Calculated properties

r²SCAN predicts that the (010) surface of GeSiO4 [Cmmm] (6.1 Å film) has an ionization energy of 8.3 eV.
GGA-PBEsol predicts that the (010) surface of K2TlBr3 [Immm] (9.8 Å film) has an ionization energy of 5.5 eV.